DFT results

rhombohedral AlBiO3 by DFT (PBEsol) -> lattice parameter a 5.362 Å, lattice constant c 13.25 Å [experimental value: a = 5.375, c = 13.393 Å (trigonal)]
corundum (Al2O3), neutral Al vacancy, 40-atom cell, Al-rich by DFT (PBEsol) (remark: doubtful: it includes the strain energy of another functional's geometry) -> ΔEf 12.10 eV